Calculations on chromium on an iridium site at a coherent twin boundary (CTB) on (111) in cubic Ir (Fm-3m) with DFT (r2SCAN) yield a local magnetic moment on Cr in the site adjacent to the fault plane of 2.27 Bohr magnetons and a local magnetic moment on Cr in the bulk-like region away from the fault of 2.23 Bohr magnetons. Calculations on Cr replacing Ru at the peak of the γ-surface path for a 1/3[1-100] displacement on (0001) in hexagonal Ru (P63/mmc) with DFT (r2SCAN) (remark: this method probably overstates the magnetism) yield a local magnetic moment on Cr in the site adjacent to the fault plane of 2.41 Bohr magnetons and a local magnetic moment on Cr in the bulk-like region away from the fault of 1.86 Bohr magnetons. With DFT (r2SCAN), we obtain for Cr on Ti's site at the I2 stacking fault on (0001) in Ti (P63/mmc) (remark: this method probably overstates the magnetism) a local magnetic moment on Cr in the site adjacent to the fault plane of 3.24 Bohr magnetons and a local magnetic moment on Cr in the bulk-like region away from the fault of 3.16 Bohr magnetons. Calculations on Cr incorporated on the Cu sublattice in tetragonal CuAl2 (I4/mcm) with optB86b-vdW on r2SCAN geometries yield a μ(Cr) of 1.86 Bohr magnetons. Calculations on Cr on Al's site at the top of the slip by [001] on (110) in RuAl (Pm-3m) with DFT (r2SCAN) (remark: this method probably overstates the magnetism) yield a local magnetic moment on Cr in the site adjacent to the fault plane of 0.19 Bohr magnetons and a local magnetic moment on Cr in the bulk-like region away from the fault of 0.01 Bohr magnetons. Calculations on chromium on a zirconium site at an I2-type (0001) stacking fault in hexagonal Zr (P63/mmc) with DFT (r2SCAN) yield a local magnetic moment on Cr in the site adjacent to the fault plane of 3.67 Bohr magnetons and a local magnetic moment on Cr in the bulk-like region away from the fault of 3.66 Bohr magnetons.